According to r2SCAN with half a core hole, an O atom (neighbours Ga at 1.81 Å (which has 4 O), Zn at 1.94 Å (5 O), Zn at 1.99 Å (3 O); 2.85 Å from the defect) at an O vacancy (charge 0; the missing O was bonded to 1 In, 1 Ga and 1 Zn; nearest metals In at 1.7 Å, Zn at 2.0 Å, Ga at 2.1 Å, Zn at 2.8 Å and Ga at 3.1 Å) in amorphous phase of InGaZnO$_4$ (3 K/ps quench) (remark: such values missed their lab check; a learned potential made the glass; it may ionize in a larger cell) has a ΔE$_{onset}$ (O K-edge XAS, relative to the same atom without the defect) of -0.19 eV and a defect-induced shift of the same atom's O K-edge absorption centroid of 0.15 eV.